monoclinic zirconia, substitutional Sc on the Zr site neighboring substitutional Sc on the Zr site, charge -1, spin 1/2, about C1 symmetry, nucleus: Zr with 7 O at 2.05 to 2.24 Å, 2.24 Å from the atom with the most spin by PBEsol on HSE06 geometries (remark: this charge is never the stable one; the isotropic part is numerically unsure by about 3 MHz; the isotropic part lacks core polarization) → isotropic ⁹¹Zr hyperfine coupling a 7.62 MHz